First-principles data

Within r2SCAN+rVV10, a surface Si atom (bonded to H and 3 Si; 1.5 Å below the surface's top heavy atom; one of 4 alike) of (2×1)-reconstructed Si(100) surface with one Si–OH and one Si–H per dimer, all Si–OH on the same side of the row is found to have a bond distance R(Si–H) of 1.49 Å, a shortest Si-Si bond distance of 2.35 Å and a longest Si–Si bond length of 2.42 Å.